Calculated properties

MoTeSe (P-3m1, No. 164) was studied in r2SCAN+rVV10, where its electron effective mass equals 0.65 m_e.
Hf3Ga (Pm-3m, No. 221) was studied in DFT-r2SCAN, where its per-atom electron population of the occupied Hf(5d) states equals 3.1, its EF-referenced center of mass of the occupied Hf 5d partial DOS equals -1.76 eV, its per-atom electron population of the occupied Ga(4s) states equals 1.1, its EF-referenced center of mass of the occupied Ga 4s partial DOS equals -7.09 eV, its per-atom electron population of the occupied Ga(4p) states equals 2.5 and its EF-referenced center of mass of the occupied Ga 4p partial DOS equals -2.77 eV.
Y4CS3 (Cmmm) was studied in DFT-r2SCAN, where its average volume per atom equals 20.1 Å³/atom.
La2Pt3Sn5 (Cmc2_1, No. 36) was studied in DFT-r2SCAN, where its density of states at the Fermi level equals 0.23 per eV per atom.
KBa4Sb3O12 (Im-3m, No. 229) was studied in DFT-r2SCAN, where its principal EFG component Vzz at the K site equals 0.00 ×10²¹ V/m², its principal EFG component Vzz at the Ba site equals 2.61 ×10²¹ V/m², its EFG asymmetry parameter η at the Ba site equals 0.00, its abs(CQ) for Ba equals 14.9 MHz, its highest NQR transition frequency for Ba equals 7.46 MHz and its principal EFG component Vzz at the Sb site equals -37.9 ×10²¹ V/m².
Within DFT-r2SCAN, Ca2Ir3AuGa4 (P-4m2, No. 115) is found to have an average volume per atom of 18.4 Å³/atom.
Y6IrIn2 (Amm2) was studied in DFT-r2SCAN, where its magnetization equals 0.10 T and its spin polarization ratio at the Fermi level equals 56 %.
Within DFT-r2SCAN, ScTa2Pt9 (P4/mmm, No. 123) is found to have an E_f of -0.83 eV atom⁻¹.